r2SCAN with a full core hole predicts that an O atom (neighbours Ga at 1.87 Å (which has 4 O), Zn at 1.90 Å (3 O), Zn at 1.99 Å (4 O), In at 2.36 Å (5 O); 2.94 Å from the defect) at an O vacancy (charge +2; the missing O was bonded to 1 Ga and 2 Zn; nearest metals Zn at 2.6 Å, Zn at 2.8 Å, Zn at 2.9 Å, Ga at 2.9 Å and Ga at 3.5 Å) in InGaZnO4 in the amorphous phase (smeared by 1 eV, energy axis anchored to the peak position measured for ZnO) (remark: such values missed their lab check; a learned potential made the glass) has an onset of the O K-edge absorption (where the cross-section reaches 0.25 Mb) of 532.48 eV, a centroid of the O K-edge absorption (over 528 to 548 eV) of 538.61 eV, a peak energy of the O K-edge absorption (1st of 3 peaks) of 534.1 eV, a peak energy of the O K-edge absorption (2nd of 3 peaks) of 539.2 eV and a peak energy of the O K-edge absorption (3rd of 3 peaks) of 541.4 eV.